According to WC, Ti₅CN₄ (C2/m, no. 12) has a D(E) averaged from about 0.4 eV below to about 0.4 eV above EF of 0.355 states/eV per atom. At the DFT (PBEsol) level, a Fe substitutional on Co (Fe(Co)) in Co-Ag-Cu compound CoAgCu₂ (P3m1, no. 156) (11.1% Fe doping) shows a D(E) averaged from about 0.4 eV below to about 0.4 eV above EF of 0.681 states/eV per atom, a spin polarization near EF of -54.46 %, a total spin magnetic moment of the cell of 15.23 μB and a maximum local spin moment of 2.770 μB. According to DFT (PBEsol), the Ti-Ta-Nb-Ru compound Ti₂TaNbRu₄ (R-3m, no. 166) has a D(E) averaged from about 0.4 eV below to about 0.4 eV above EF of 1.118 states/eV per atom. According to DFT (PBEsol), a sheet of WVSe2S2 (remark: doubtful) has a D(E) averaged from about 0.4 eV below to about 0.4 eV above EF of 0.516 states/eV per atom. At the DFT (PBE) level, Mg substituting for Ag in NaAgSc2Te2Se2 (P4/mmm) (1 in 4) shows a D(E) averaged from about 0.4 eV below to about 0.4 eV above EF of 0.265 states/eV per atom. At the r2SCAN+rVV10 level, sodium copper titanium sulfide (Na₂CuTiS₄) (P-6m2, no. 187) shows a D(E) averaged from about 0.4 eV below to about 0.4 eV above EF of 0.518 states/eV per atom. At the DFT (PBE) level, Ta3Mo2C5 (Immm) shows a D(E) averaged from about 0.4 eV below to about 0.4 eV above EF of 0.458 states/eV per atom. At the DFT (PBEsol) level, a C substitutional on B (C(B)) (next to 2 B) in cobalt nickel boride (CoNiB₂) (Amm2, no. 38) (12.5% C doping) (remark: doubtful: the average over energy may be far from the value at the Fermi level itself, and can even change the other way) shows a D(E) averaged from about 0.4 eV below to about 0.4 eV above EF of 0.476 states/eV per atom. At the DFT (PBEsol) level, lanthanum antimonide (La₂Sb) (I4/mmm, no. 139) shows a D(E) averaged from about 0.4 eV below to about 0.4 eV above EF of 1.149 states/eV per atom. At the WC level, the neutral He interstitial (Heᵢ) in gray As (32-atom supercell) shows a D(E) averaged from about 0.4 eV below to about 0.4 eV above EF of 0.143 states/eV per atom. At the DFT (PBE) level, Hf8C5 (R-3m) shows a D(E) averaged from about 0.4 eV below to about 0.4 eV above EF of 0.403 states/eV per atom. According to DFT (PBE), scandium nickel silicide (ScNi₂Si₂) (I4/mmm, no. 139) (remark: doubtful: the average over energy may be far from the value at the Fermi level itself, and can even change the other way) has a D(E) averaged from about 0.4 eV below to about 0.4 eV above EF of 0.637 states/eV per atom. At the DFT (PBE) level, an Al substitutional on Si (Al(Si)) (next to 4 Pd and 2 Pt) in platinum palladium silicide (PtPdSi₂) (P4mm, no. 99) (sublattice concentration 1/16) shows a D(E) averaged from about 0.4 eV below to about 0.4 eV above EF of 0.189 states/eV per atom. At the WC level, an In substitutional on Al (In(Al)) in Fe-Al compound Fe₃Al (Fm-3m, no. 225) (sublattice concentration 1/8) (remark: doubtful: the average over energy may be far from the value at the Fermi level itself, and can even change the other way) shows a D(E) averaged from about 0.4 eV below to about 0.4 eV above EF of 1.026 states/eV per atom and a spin polarization near EF of -20.98 %. According to LAK, MnFe2Co (P4mm) has a D(E) averaged from about 0.4 eV below to about 0.4 eV above EF of 0.520 states/eV per atom, a spin polarization near EF of -51.91 % and a maximum local spin moment of 3.442 μB. According to DFT (PBEsol), neutral antisite Ti on the Zr sublattice (Ti(Zr)) in ZrTiCSe (R3m, no. 160) (28-atom supercell) has a D(E) averaged from about 0.4 eV below to about 0.4 eV above EF of 0.397 states/eV per atom. At the GFN1-xTB (tight binding) level, neutral antisite Sn on the Mo sublattice (Sn(Mo)) in molybdenum tin sulfide (Mo₆SnS₈) (R-3, no. 148) (30-atom supercell) (remark: doubtful: the average over energy may be far from the value at the Fermi level itself, and can even change the other way) shows a D(E) averaged from about 0.4 eV below to about 0.4 eV above EF of 0.477 states/eV per atom. According to DFT (PBEsol), Ga substituting for Si in Ta2SiGe (Pmm2) (1 in 8) has a D(E) averaged from about 0.4 eV below to about 0.4 eV above EF of 0.375 states/eV per atom. According to SCAN, the neutral N interstitial (Nᵢ) in Li-In compound LiIn (Pm-3m, no. 221) (32-atom supercell) has a D(E) averaged from about 0.4 eV below to about 0.4 eV above EF of 0.283 states/eV per atom. According to PW91, barium tantalum tin oxide (Ba₂TaSnO₆) (Fm-3m, no. 225) has a D(E) averaged from about 0.4 eV below to about 0.4 eV above EF of 0.174 states/eV per atom. According to DFT (PBEsol), the Nb-Co compound NbCo₂ (Fd-3m, no. 227) has a D(E) averaged from about 0.4 eV below to about 0.4 eV above EF of 1.510 states/eV per atom. According to DFT (PBEsol), niobium carbide (Nb₂C) (P-3m1, no. 164) has a D(E) averaged from about 0.4 eV below to about 0.4 eV above EF of 0.514 states/eV per atom. According to LAK, rock-salt VC (Fm-3m) has a D(E) averaged from about 0.4 eV below to about 0.4 eV above EF of 0.541 states/eV per atom. According to DFT (PBE), CdSnHg₂Te₂S₂ (P4/mmm, no. 123) has a D(E) averaged from about 0.4 eV below to about 0.4 eV above EF of 0.269 states/eV per atom.